Simulation summary

* Ca2NbN3 in C2/c: vdW-DF3-opt2 electron effective mass m* 0.51 m0
* tetragonal magnesium thioaluminate in #121: AM05 electron effective mass m* 0.43 m0
* monoclinic Rb₄AuBr₂Cl in #10: HLE17 (remark: doubtful) electron effective mass m* 1.13 m0
* PbGe3STe2Se in Cm: PBEsol electron effective mass m* 0.22 m0
* CoAsO4 in C2/m, sheet, 1 layer: LDA electron effective mass m* 0.86 m0
* Ba5SnS6 in C2/m: PBEsol (remark: doubtful) electron effective mass m* 0.45 m0
* hexagonal lutetium oxyselenide in #194: SCAN+rVV10 electron effective mass m* 0.39 m0
* monoclinic Sn₃S₄Se₂ in #12, nanosheet, 1-layer slab: LDA (remark: doubtful) electron effective mass m* 0.31 m0